Within r²SCAN+D3(BJ), Nb2 S3 Se1 (Cm, #8) (remark: doubtful: the cell and its end members may not have kept one structure) is found to have an energy of mixing from NbSe2 and NbS2 in the R3m structure of -5.108 meV/atom.
Within PET-MAD-S 1.6 (machine-learned potential), NbSeS (Pm) (remark: doubtful: it includes the strain energy of another functional's geometry) is found to have an energy of mixing from NbSe2 and NbS2 in the R3m structure of -3.053 meV/atom.